Crystal; Space group; System; Functional; Remark; Result; measured
As1 Ca2 Cd1 Sb1; Cmc2_1; -; PET-OMat-S (machine-learned potential); -; ΔEf -0.9 eV atom⁻¹; -
Pt2 Se8 Ti1 V1; P2/m; -; r²SCAN+rVV10; -; "electronic DOS in a window of about ±0.4 eV centered on the Fermi energy 0.372 states/eV per atom; electron spin polarization in an energy window around EF 34.43 %; highest spin moment of any atom 1.542 Bohr magnetons"; -
Co2 Hf1 Pt2 Zn2 Zr1; P-4m2; -; SevenNet-l3i5 (machine-learned potential); -; "elastic stiffness coefficient c44 44.32 GPa; νH 0.447; polycrystalline longitudinal sound velocity 3.803 km s⁻¹; polycrystalline shear wave velocity 1.181 km s⁻¹; θD from the mean sound velocity 161.2 K"; -
Ni1 Ru5 W2; Amm2; +2% isotropic strain within the (001) plane; PET-MAD-S 1.6 (machine-learned potential); -; "strain energy 15.43 meV/atom; average in-plane stress (tensile positive) 8.866 GPa"; -
Pd2AuSn; P4/mmm; -; GGA-PBEsol; -; bulk modulus 161 GPa; -
C1 Ge13 Si2; P3m1; +2% isotropic strain within the (0001) plane; HSE; -; theoretical bandgap 0.0 eV; -
Hg3 S2 Se4 Zn3; P3m1; -; r²SCAN; without LO-TO splitting; highest phonon wavenumber at q = 0 (without LO–TO splitting) 315 cm^-1; -
Cu2 Rh2 Ti1 W1; Imm2; -; PET-OMat-S (machine-learned potential); -; ΔEf 0.0 eV atom⁻¹; -
Mg2 S3 Te1 Zn2; R3m; -; r²SCAN; -; electron effective mass 0.21 m₀; -
Ga2 Sc1 Se6 Y3; Cm; -0.8% isotropic strain within the (100) plane; GGA-PBEsol; -; "electronic DOS in a window of about ±0.4 eV centered on the Fermi energy 0.472 states/eV per atom; strain energy 0.880 meV/atom; average in-plane stress (tensile positive) -0.844 GPa"; -
Al1 La1 O3; Imma; -; GGA-PBEsol; -; "crystal density 6.580 g cm⁻³; average nearest-neighbour interatomic distance 2.010 Å; lattice parameter a 5.340 Å; b 7.540 Å; c-axis lattice parameter 5.363 Å; average Al-site bond length (6 nearest neighbors) 1.900 Å"; Al1 La1 O3 (rhombohedral perovskite, R-3c): density 6.51 g/cm³
Rh10SnGe5; Pm; -3% biaxial strain in the (001) plane; PET-OMat-S (machine-learned potential); -; "strain energy 17.77 meV/atom; average in-plane stress (tensile positive) -6.562 GPa"; -
CH3N3O2Se; P-1; -; r²SCAN+D3(BJ)-ATM; -; "lowest q = 0 optical phonon frequency ν_opt (minus sign if imaginary) 48.46 cm^-1; ⟨ε∞⟩ 2.692; direction-averaged n(0) 1.641"; -
Cu1 Ge1 In1 S4; I-4; -; r²SCAN; -; "elastic stiffness coefficient c33 64.70 GPa; elastic stiffness coefficient c44 34.80 GPa; νH 0.281; polycrystalline longitudinal sound velocity 4.282 km s⁻¹; polycrystalline shear wave velocity 2.364 km s⁻¹; θD from the mean sound velocity 278.4 K"; -
As2 Ba2 O1 Zn2; I4/mmm; -; MACE-MPA-0 (machine-learned potential); -; "elastic stiffness coefficient c44 17.34 GPa; νH 0.260"; -
Al8 Co1 Ga4 La2 Pt1; I4/mmm; -; PET-OMat-S (machine-learned potential); -; "G_Hill 49.38 GPa; isotropic Young's modulus in the Voigt–Reuss–Hill (VRH) scheme 123.8 GPa; elastic stiffness coefficient c11 146.3 GPa; elastic stiffness coefficient c12 51.54 GPa; elastic stiffness coefficient c13 57.86 GPa; elastic stiffness coefficient c33 127.5 GPa"; -